Calculated properties

Task: estimate the PET-OMAD-S (machine-learned potential) result for La2AlGa (space group Cmcm).
Answer: energy of formation -0.56 eV/atom

Q: What does BLYP give for a neutral vacancy on the cobalt sublattice (site 1 of 2) in G-phase Al16Co7Ti6 (29-atom cell, from the pure elements) (remark: doubtful: it includes the strain energy of another functional's geometry)?
A: The defect formation energy is 1.14 eV.

Task: estimate the BEEF-vdW result for a substitutional iridium impurity at the silicon site (site 2 of 2) in SiSe2 (space group P2_1/c, No. 14) (1 in 8).
Answer: largest spin moment on one atom 0.466 μB

Q: What does r2SCAN+rVV10 give for a neutral vacancy on the sulfur sublattice (site 2 of 4) in Mo3WS4Te4 (space group Cm, No. 8) (24-atom cell, from the pure elements)?
A: The defect formation energy is 3.71 eV.

Task: estimate the PBEsol result for Pd2Au7CuSn6 (space group Pm).
Answer: density of states within about 0.4 eV of the Fermi level 0.355 states/eV per atom

Q: What does HSE06 give for MnNi5 (space group Cmmm)?
A: The density of states within about 0.2 eV of the Fermi level is 0.285 states/eV per atom, the spin polarisation near the Fermi level is -17.00 % and the largest spin moment on one atom is 3.849 μB.

Task: estimate the r2SCAN+SOC result for MoV(010) (space group Pmmn, No. 59) (13.0 Å film).
Answer: theoretical band gap 0.00 eV

Task: estimate the SCAN result for a substitutional zirconium impurity at the titanium site (site 1 of 2) in Al3Ti (space group I4/mmm, No. 139) (12.5% Zr).
Answer: density of states within about 0.4 eV of the Fermi level 0.361 states/eV per atom

Task: estimate the LDA result for the (110) surface of SnTe2 (space group Pa-3) (7.9 Å film) (remark: doubtful: the cells may differ in a second way, such as a distortion that only some of them made, so their differences needn't come from the stated change).
Answer: electron affinity 4.41 eV

Task: estimate the PBEsol result for a neutral Al vacancy (10-fold site) in CaFe4Al8 (space group I4/mmm) (26-atom cell, from the pure elements) (remark: doubtful: it relaxed to a cell whose proportions differ from the given one's by over 8%).
Answer: defect formation energy 2.60 eV

Task: estimate the HSE06+D3(BJ) result for OsNaOCl4 (space group C2/m, No. 12) (remark: doubtful).
Answer: net moment 0.14 μB/atom

Task: estimate the PBEsol result for a substitutional lead impurity at the lanthanum site in double perovskite La2MgGeO6 (1 in 6).
Answer: lattice constant a 5.513 Å, lattice constant c 13.29 Å, mean distance from the doped site to its 3 nearest neighbours 2.339 Å and change in volume per atom 0.263 %